Computed values

DD-PBE0 on HSE06 geometries run on monoclinic ZrO2 [P21/c], Cl on O's site next to Sr on Zr's site, charge -2, spin 1/2, on the O site with 3 Zr at a mean 2.09 Å, about C1 symmetry, nucleus: Zr with 7 O at 2.06 to 2.30 Å, 3.09 Å from the atom with the most spin (remark: not checked against measurements) finished: C_Q(⁹¹Zr) = 14.7 MHz
r²SCAN on HSE06 geometries run on HfZrO4 [Pc], Ta on Hf's site, polar orthorhombic phase, Hf and Zr in alternate (001) planes, charge -1, spin 1, about C1 symmetry, nucleus: Zr with 7 O at 2.05 to 2.33 Å, 3.36 Å from the atom with the most spin (remark: not checked against measurements) finished: C_Q(⁹¹Zr) = 18.6 MHz